Simulation summary

amorphous In-Ga oxide (In:Ga = 2:1), Ga atom (bonded to 4 O; 2.92 Å from the defect) at an O vacancy holding one H (charge -1; as H on metal; the missing O was bonded to 2 In and 2 Ga; nearest metals In at 1.9 Å, Ga at 1.9 Å, Ga at 2.1 Å, In at 2.6 Å and Ga at 3.5 Å)
functional: HSE06 on r²SCAN geometries
remark: such values missed their lab check; a learned potential made the glass; metals trap two of the electrons, and in HSE06 such forms are almost never as stable as charge +1
quadrupole coupling C_Q of ⁷¹Ga: 22.0 MHz

ZrSiO4 (zirconium orthosilicate) (space group I4_1/amd), Ti in an interstitial position (Ti_i)
functional: DD-RSH-CAM
remark: a lower state may be missing; the carriers may be the host's own; a charge may not be stable; a further charge may be stable; this method missed its lab check
lowest stable charge: -2 e

ordered Hf0.5Zr0.5O2 (space group Pc), Ta-N pair (Ta_Hf–N_O), polar orthorhombic phase, Hf and Zr in alternate (001) planes, charge -1, spin 1/2, on the O site with 2 Hf and 2 Zr at a mean 2.19 Å, about C1 symmetry, nucleus: N with 1 Ta at 2.03 Å, 2 Zr at 2.09 to 2.19 Å and 1 Hf at 2.21 Å, part of the defect, 2.03 Å from the atom with the most spin
functional: HSE06 hybrid DFT
net p spin on the atom (in its PAW sphere): -0.003 electrons

β-Si3N4(0001) slab covered with 6.0 F/nm² and 6.0 NH/nm², etch step (*N)2SiF2 + CHF3(g) → (*N)SiF3 + *N(CHF2) (CHF3 breaking the Si-N back bond; once the site has reacted with 1 HF; the site also has a dative bond to *NH2), supercell cross-section 1.50 nm²
functional: HSE06-D3(BJ)//r²SCAN+rVV10
remark: not checked against measurements
adsorption energy before reaction (negative if bound): -0.22 eV
reaction energy (from the separated reactants to the product): 0.48 eV

wurtzite AlN (space group P63mc), Hf on Al's site next to Si on Al's site, charge +1, spin 1/2, about C1 symmetry, nucleus: Hf with 5 N at 2.02 to 2.76 Å, part of the defect and with the most spin
functional: PBEsol on HSE06 geometries
remark: sensitive to the k-mesh
net spin on the atom (in its Voronoi cell): 0.402 electrons

Hf0.5Zr0.5O2/SiO2 gate stack on Si(001), Si atom (bonded to 1 H at 1.60 Å and 3 Si at 2.33 to 2.35 Å; bonded to the added H; 7.0 Å into the Si from the Si/SiO2 interface at the channel's lower face) at interstitial H (charge +1; 7.8 Å into the Si from the Si/SiO2 interface at the channel's lower face) in a stack
functional: HSE06 hybrid DFT
remark: one small model of the interface
intrinsic-atomic-orbital (IAO) charge of Si (ground state): 0.22 e

otherwise H-saturated Si(111) surface, band of the bend of SiH bonded to three Si (4 modes per cell) at the reacting site after the step SiHCl3(g) → SiHCl2* + Cl* (at two neighbouring top atoms (bare Si and bare Si)), supercell cross-section 1.2 nm²
functional: DFT (PBEsol)
remark: not checked against measurements; the product may have lower forms; rough, from few k-points
infrared intensity (per cell, summed over both in-plane directions): 1200 km/mol

a-GeS2, one CO molecule, single-cell bottleneck, center-to-nearest-atom distance 2.46 Å in the pristine glass, closest approach 3.00 Å between O and S
functional: r²SCAN+rVV10
remark: a learned potential made the glass
length of the hop over the barrier: 6.3 Å
largest net move of an atom of the glass in the hop over the barrier: 0.5 Å
barrier of that single hop from its shallower side (at coarser settings): 0.42 eV
barrier of that single hop from its deeper side (at coarser settings): 0.52 eV

interstitial O near the interface of amorphous Al2O3 on amorphous In3GaZn2O8, 2.4 Å into the amorphous In3GaZn2O8 from interface 1, bonded to 2 Ga + 1 O at charge +2, bonded to 2 Ga + 1 Zn at charge -2
functional: HISS
remark: one site in one model; shallow levels aren't counted; the defect moves or rebonds away from this site; its depth differs with its charge
stable charge with the Fermi level at the VBM of amorphous In3GaZn2O8: 2 e
stable charge with the Fermi level at the CBM of amorphous In3GaZn2O8: -2 e

single Fe atom on free-standing monolayer 1H-MoSe2 with a V_MoSe6 vacancy complex (one Mo and its six Se neighbours missing)
functional: r²SCAN+rVV10
remark: this method missed its lab check; the empty opening is metastable; a lower state that displaces an atom of the sheet isn't counted
binding energy (at its deepest site, against the free atom, positive if bound): 5.44 eV
energy relative to bulk Fe (at its deepest site): -0.56 eV
energy relative to an adatom on the pristine sheet (at its deepest site): -3.77 eV

gas-phase protonolysis TS for Si(CH3)(OH)3 + H2O → Si(OH)4 + CH4, singlet reaction channel
functional: ωB97X-D3(BJ)
magnitude of the imaginary frequency: 1223 cm-1
Si-H distance (additional bond between the two reactants): 1.79 Å
Si-H Mayer bond order (additional bond between the two reactants): 0.16
total Hirshfeld charge on the first reactant's atoms: 0.00 e

ZrSi2 (zirconium disilicide) (space group Cmcm), S in an interstitial position (S_i), minimum-energy position, for H2S decomposing to dissolved S and free H2
functional: r²SCAN+rVV10 on rescaled r²SCAN geometries
remark: not checked against measurements
solution energy (without zero-point energy): 3.23 eV
solution energy (with zero-point energy from r2SCAN): 3.13 eV

thermal ALD of RhSi on silicon-terminated RhSi(011) (MnP structure type, b < a < c) with Rh(CH2CHCH2)3 as the precursor followed by the co-reactants SiCl4 and then H2, doses: 10 Pa for 2 s then 100 Pa for 10 s then 100 Pa for 10 s, with 5 s purges
functional: a mean-field microkinetic model on rev-vdW-DF2 (worse than guessing on published processes)
remark: this model missed its lab check; growth from the precursor alone may be false; the precursor already loosens a ligand as it lands; the model has no sink for the precursor's carbon, so any that stays limits growth; self-limited growth, off the film's composition
net Si growth per cycle (200 °C): 0.00 atoms/nm²

SnCu3 (space group Pmmn), D0ₐ-type (b < c < a), uniaxial tensile stress along [100]
functional: r2SCAN meta-GGA
strain energy (at 1% tensile strain): 0.5 meV/atom
strain energy (at 2.5% tensile strain): 2.8 meV/atom
strain energy (at 5% tensile strain): 10.0 meV/atom
strain energy (at 7.5% tensile strain): 19.8 meV/atom
strain energy (at 8.8% tensile strain): 25.4 meV/atom
strain energy (at 10% tensile strain): 31.5 meV/atom

Ti-terminated C49 TiSi2(010) / 8 Cl atoms per nm² / Si2-terminated C49 TiSi2(010) junction, stack given from the bottom upwards, close-packed rows aligned
functional: DFT (PBEsol)
remark: the same calculation in r2SCAN missed its lab check; an idealized interface
work of separation (at the weakest cut): 0.23 J/m²

[In(C10H13N2O8)(H2O)] species in an aqueous medium, capped trigonal prismatic, singlet, ligand bound by 2 amine N and 4 carboxyl O, protonated at carboxyl O; ligand, in any protonation state: ethylenediaminetetraacetate
functional: B3LYP-D4/C-PCM with no outer waters
O-H bond length of the most positive H: 0.978 Å
zero-point energy: 722.7 kJ/mol
coordination number of In: 7